Computed values

a-InGaZnO4 (6.9 OH/nm²), N atom (bonded to 2 C and Ta; accepting an H bond from O; one of 2 alike) of intact adsorbed Ta(NMe2)5, coverage 0.86 per nm² / PBEsol ΔSCF on r2SCAN+rVV10 geometries (remark: its lab check passed, but had no case like this; one small patch, and a learned potential made the glass; the surface is metastable, as it has a lower form; at best metastable, as a reacted form is lower) / core-level N 1s binding energy (from the vacuum level of the adsorbate-free surface, calibrated to one measured line) 402.97 eV
hydroxylated (-111) surface of monoclinic HfO2 with 2.3 terminal and 2.3 bridging OH groups per nm², C atom (bonded to N and 2 C; C-N 1.36 Å, C-C 1.40 to 1.41 Å) of intact adsorbed benzotriazole, coverage 0.76 per nm² / PBEsol ΔSCF on r2SCAN+rVV10 geometries (remark: its lab check passed, but had no case like this) / core-level C 1s binding energy (from the vacuum level of the adsorbate-free surface, calibrated to one measured line) 291.02 eV
quartz (silicon(IV) oxide) (P3221, No. 154), Er incorporated on the Si sublattice / r2SCAN with HSE06 band edges + a polaron self-interaction correction (remark: the host's gap may be too narrow; the carriers probably lie mostly on the host's atoms; this method missed its lab check; 4f levels left out) / transition level above valence band (0/-1) 2.54 eV / transition level below conduction band (0/-1) 5.26 eV
single Ru adatom on the Co_0.75Bi_0.25 top layer of Co(0001) / RPBE (remark: the same calculation in r2SCAN+rVV10 missed its lab check on metal adatoms; the added element's arrangement is assumed; one such structure, met by chance) / adsorption energy from the free atom, once it has entered or rearranged the surface -5.681 eV
layer of adsorbed CH2CHCH2 on Ni/Si-terminated NiSi(010) (lattice parameters b < a < c), 1.16 nm² cell / rev-vdW-DF2 (remark: the surface itself rearranges) / work function (1.7 per nm²) 4.31 eV / mean Bader charge per adsorbate (1.7 per nm²) -1.62 e
bare Ru(0001), surface Ru atom (bonded to 9 Ru, and to B of the adsorbate; level with the adsorbate-free surface's top heavy atom) beside reacted BCl3 (split into BCl2 (on Ru) and Cl (on Ru)), coverage 0.99 per nm² / PBEsol ΔSCF on r2SCAN+rVV10 geometries (remark: its lab check passed, but had no case like this; other products may be lower) / core-level Ru 3d5/2 binding energy (from the Fermi level, calibrated to one measured line) 279.60 eV / core-level Ru 3d5/2 binding-energy shift (relative to the substrate's own line) -0.40 eV
amorphous In-Ga-Zn oxide (In:Ga:Zn = 4:2:3), Zn atom (bonded to 3 O; to 4 O without the defect; 1.73 Å from the defect) at an O vacancy holding one H (charge -1; as H on metal; the missing O was bonded to 2 In and 2 Ga; nearest metals In at 1.5 Å, Zn at 1.7 Å, In at 2.3 Å, Ga at 2.8 Å and Ga at 3.7 Å) / r2SCAN (remark: such values missed their lab check; a learned potential made the glass; metals trap two of the electrons, and in HSE06 such forms are almost never as stable as charge +1; the sign means little, as η is near 1) / quadrupole coupling C_Q of ⁶⁷Zn 20.0 MHz / field-gradient asymmetry η 0.97
W/o-Hf0.5Zr0.5O2/W stack in short circuit ((001)-oriented Pca2_1 film, (110)-oriented metal), 8 cation planes thick, ordered alloy, bcc W strained to fit the film, abrupt single-domain model, polarization counted from cubic fluorite, with Nb in place of all the outermost cations and 1/2 O added for each outermost cation at its top interface, polarized away from the top interface, at the interface that the polarization points toward / r2SCAN+rVV10 (remark: not checked against measurements) / areal density of contacts from the film's O to the electrode's W 8.8 per nm² / shortest length of contacts from the film's O to the electrode's W 2.02 Å / mean length of contacts from the film's O to the electrode's W 2.09 Å / areal density of contacts from the film's Zr to the electrode's W 15.1 per nm² / shortest length of contacts from the film's Zr to the electrode's W 2.82 Å / mean length of contacts from the film's Zr to the electrode's W 3.26 Å
the gas-phase dissociation Cr(PF3)2⁻ → Cr(PF3) + PF3⁻ / ωB97M-V//ωB97X-D3(BJ) (remark: not checked against measurements) / dissociation energy at 0 K 2.00 eV
gas-phase reaction MoOCl4 + Si(NH2)(OSiH3)3 → Mo(NHSi(OSiH3)3)(OH)Cl4, second reactant: a molecular model of an amino group on oxide; surface modeled: silicon oxynitride / r2SCAN-D4//ωB97X-D3(BJ) (remark: not checked against measurements) / reaction enthalpy at 298 K 45.6 kJ/mol
HI* + Br* → HBr* + I* on Mo(110) / harmonic transition-state theory on rev-vdW-DF2 (remark: this method missed its lab check on barriers) / log10 of the forward rate constant in s⁻¹ (200 °C, per site at unit coverages) 10.8 / log10 of the forward rate constant in s⁻¹ (300 °C, per site at unit coverages) 11.1 / log10 of the forward rate constant in s⁻¹ (400 °C, per site at unit coverages) 11.3 / log10 of the backward rate constant in s⁻¹ (300 °C, per site at unit coverages) 11.9
an adlayer of NH2 on N-terminated ε-TaN(10-11), 1.12 nm² cell / rev-vdW-DF2 (remark: the surface itself rearranges; at best metastable in rev-vdW-DF2; a forced packing, past saturation) / work function (12.5 per nm²) 2.87 eV / mean Bader charge per adsorbate (12.5 per nm²) -0.50 e
diamond cubic elemental silicon, Ni substitutional, net spin 0 μB at charge 0 and 1 μB at charge -1 / HISS (remark: the spin is unsure) / mass-weighted displacement ΔQ between the charge states (0/-1) 3.03 amu^½ Å / largest displacement of an atom between the charge states (0/-1) 0.19 Å
zinc-blende indium monoarsenide, Si in an interstitial position, charge +2, no free-carrier scattering, 1e20 defects/cm³ / HSE06 (partly with r2SCAN force constants) + T-matrix and Boltzmann transport (remark: the same calculation in r2SCAN missed its lab check on dopants that give free carriers; the defect's scattering is probably a little low) / lattice thermal conductivity at 300 K (with only the defect's force-constant change, as if it had no mass) 17.9 W/(m K)
hydroxylated (0001) surface of α-Al2O3 with a bridging OH coverage of 15.3 per nm², ordered monolayer of the aminosilane C22H49NSi (O-H* + R-SiMe2(NMe2) → O-SiMe2R* + HNMe2, R = octadecyl), 2.56 molecules per nm², 2 per cell / rev-vdW-DF2 (remark: this kind of calculation missed its lab check; such changes were mostly too negative) / change in work function on coating (the step in the vacuum level, with no band bending) 0.36 eV
CH2C(ads) → CHC(ads) + H(ads) on Al-terminated Al3Ta(110) / optB88-vdW//rev-vdW-DF2 (remark: the same calculation in rev-vdW-DF2 missed its lab check) / activation barrier from the adsorbed reactant 1.30 eV
gaseous AlH(nPr), name: hydrido(propyl)aluminium / PBE0-D3(BJ)//ωB97X-D3(BJ) (remark: not checked against measurements) / vertical ionization energy 7.20 eV / vertical electron affinity 0.49 eV / adiabatic electron affinity 0.91 eV / anion vertical detachment energy 1.15 eV
aqueous [WO2(H2PO4)(OH)(H2O)2] complex, octahedral, singlet, ligand bound by 1 phosphoryl O, protonated at phosphoryl O ×2; ligand, in any protonation state: phosphate / ωB97M-V/SMD//B3LYP-D4 with 12 explicit outer waters / total intrinsic atomic orbital charge on the outer waters 0.27 e
thermal IrSi ALD on IrSi(011) (Si termination, b < a < c) with Ir(CH2CHCH2)(CO)3 precursor followed by SiH2Cl2 co-reactant, doses: 10 Pa for 2 s then 100 Pa for 10 s, with 5 s purges / a mean-field microkinetic model on RPBE//rev-vdW-DF2 (worse than guessing on published processes) (remark: this model missed its lab check; growth from the precursor alone may be false; the model has no sink for the precursor's carbon, so any that stays limits growth; unlimited, CVD-like growth from an endless supply of gas, off the film's composition, with solid C favoured) / net Ir growth per cycle (300 °C) 11 atoms/nm² / net Si growth per cycle (300 °C) 0.056 atoms/nm² / net Ir growth per cycle (400 °C) 350 atoms/nm² / net Si growth per cycle (400 °C) 1.2 atoms/nm²
isolated slab with 6 metal-atom layers built from bulk ferroelectric Pca21 ZrO2 in the (001) orientation, polar axis c, with 1 × (NH2⁻ added on the positive face and H⁺ added on the negative face) per 27 Å² cell / one-shot HSE06 on r2SCAN+rVV10 orbitals and geometries (remark: not checked against measurements; rough, as the bare film leaves this phase) / energy change from the bare film (per pair of charges put on the faces, taking up NH3, negative if favorable) -0.410 eV
sinoite (disilicon dinitride oxide), defect pair of antisite N on the O sublattice and H in an interstitial position, charge -1, spin 1/2, about Cs symmetry, nucleus: N with 1 H at 1.03 Å and 2 Si at 1.70 Å, part of the defect, 1.7 Å from the atom with the most spin / HSE06 (remark: this charge is never the stable one) / isotropic ¹⁴N hyperfine coupling a 108 MHz / axial ¹⁴N hyperfine coupling b (A∥ = a + 2b) -0.43 MHz / quadrupole coupling eQVzz/h of ¹⁴N 2.72 MHz / field-gradient asymmetry η 0.61 / net spin on the atom (in its Voronoi cell) 0.072 electrons / net s spin on the atom (in its PAW sphere) 0.032 electrons
Lu5Ni2In4 (Pbam), r2SCAN structure, axes c < a < b / r2SCAN + Boltzmann transport with a constant relaxation time (remark: this method missed its lab check on Hall coefficients for a constant mean free path; so anisotropic that a polycrystal's value can lie far from the mean) / ordinary weak-field Hall coefficient at 295 K (negative if electron-like) (field along a) -1.77 ×10⁻¹⁰ m³/C / ordinary weak-field Hall coefficient at 295 K (negative if electron-like) (field along b) 2.24 ×10⁻¹⁰ m³/C / ordinary weak-field Hall coefficient at 295 K (negative if electron-like) (field along c) -0.778 ×10⁻¹⁰ m³/C / ordinary weak-field Hall coefficient at 295 K (negative if electron-like) (averaged over directions) -0.104 ×10⁻¹⁰ m³/C
aqueous cleavage of the As-O bond of As(OH)2-OAs(OH)2 (a cluster model of the native oxide of a III-V compound of As) by HF, 3 further explicit waters, etchant at 1 mol/L, direct path with no adduct / B3LYP-D4/C-PCM (remark: this method missed its lab check) / Gibbs energy rise at 25 °C (between the two points that set ωB97M-V's barrier) 62.6 kJ/mol
zinc-blende Ge0.5Si0.5, Y incorporated on the Ge sublattice / r2SCAN (remark: this charge state isn't settled) / Bader charge of the Y atom (defect charge +1) 1.65 e